{"compound": "CHNH(ads) → HCN(ads) + H(ads) on the Ru(0001) surface", "method": "rev-vdW-DF2", "remark": "this method missed its lab check", "activation energy from the adsorbed reactant [eV]": 1.26}
{"compound": "reaction MoHCp2* → MoH(Cp)* + (Cp)* on Mo(110)", "method": "r2SCAN+rVV10//rev-vdW-DF2", "remark": "the same calculation in rev-vdW-DF2 missed its lab check; the saddle has no imaginary mode on a rigid slab", "activation energy from the adsorbed reactant [eV]": 0.28}
{"compound": "the reaction SiF(CH3)3* → SiF(CH3)2* + CH3* on Ir(111)", "method": "optB88-vdW//rev-vdW-DF2", "remark": "the same calculation in rev-vdW-DF2 missed its lab check", "activation energy from the adsorbed reactant [eV]": 1.10, "ETS relative to the gas-phase reactant [eV]": 0.58}
{"compound": "the reaction CH3OH* → CH2OH* + H* on Ni/Si-terminated NiSi(111)", "method": "rev-vdW-DF2", "remark": "this method missed its lab check", "activation energy from the adsorbed reactant [eV]": 1.59, "ETS relative to the gas-phase reactant [eV]": 0.75}
{"compound": "reaction SiF₂CH₃* → CH₃* + SiF₂* on Si-terminated PtSi(011) (axes b < a < c)", "method": "rev-vdW-DF2", "remark": "this method missed its lab check", "activation energy from the adsorbed reactant [eV]": 1.25}
{"compound": "CH₃CO(a) → CH₃(a) + CO(a) on the rhodium (211) surface", "method": "rev-vdW-DF2", "remark": "this method missed its lab check", "activation energy from the adsorbed reactant [eV]": 0.79}